At the RPBE//r²SCAN+rVV10 level, a neutral N atom on C's site in H-covered diamond(001)-2×1 (cell cross-section 1.01 nm² parallel to the surface) (remark: r2SCAN+rVV10 missed its lab check; a carrier lies partly on the slab's underside) shows a segregation energy from the ninth atomic layer to the top atomic layer, with that site's H gone to the gas as ½ H2 (negative if favourable) of -2.82 eV.